Computed values

crystal & space group & case & method & remark & result \\
\hline
quartz (silica) & No. 154 & C_O–Mg_Si pair, charge -1, spin 1/2, about C1 symmetry, nucleus: Si with 4 O at 1.60 to 1.63 Å, 2.9 Å from the atom with the most spin & DD-PBE0 on HSE06 geometries & the isotropic part lacks core polarization & isotropic hyperfine constant a(²⁹Si) -12.2 MHz; axial spin-dipolar term b of the ²⁹Si A-tensor (A∥ = a_iso + 2b) -2.22 MHz \\
amorphous InGaZnO4 (cooled at 270 K/ps) & - & O atom (bonded to 3 In and 1 Ga; 2.98 Å from the defect) at an O vacancy holding two H (charge 0; as two H on metals; the missing O was bonded to 2 In, 1 Ga and 1 Zn; nearest metals Ga at 1.8 Å, In at 2.2 Å, In at 2.3 Å, Zn at 2.3 Å and In at 3.6 Å) & r²SCAN & such values missed their lab check; a learned potential made the glass & electric quadrupole coupling constant C_Q of the O-17 nucleus -1.83 MHz; electric field gradient asymmetry parameter 0.87 \\
InMe3 adsorbed on bare Ru(0001) & - & coverage 0.99 per nm², reacted: split into InCH3 (on Ru) and 2 × CH3 (on Ru), 2 In-C bonds opened & vdW-DF2 & - & shortest adsorbate–surface In–Ru distance 2.79 angstrom \\
hydroxylated (1̄11) surface of monoclinic HfO₂ with 2.3 terminal OH/nm² and 2.3 bridging OH/nm² & - & band of the bend of OH bonded to two Hf (mixed with the Hf-O stretch of OH bonded to two Hf; the 4th highest in wavenumber of 5 such; one mode per cell) at the reacting site after the step O-H* + HfBr4 → O-HfBr3* + HBr, 1.3 nm² supercell & r2SCAN+rVV10 & the product may have lower forms; less sure, as it couples to atoms that were held & weight of the assigned motion in the band 53 % \\